Computed values

Compound; Space group; Method; Average Sr-site bond length (6 nearest neighbors) [angstrom]
SrSnS2; P21/c; DFT-LDA; 2.956